Computed values

Within r²SCAN, ScFeC2 (P4/nmm) is found to have a cell volume per atom of 10.4 Å³/atom. Within r²SCAN, BaNb2O6 (R3m) is found to have an enthalpy of formation of -3.09 eV atom⁻¹.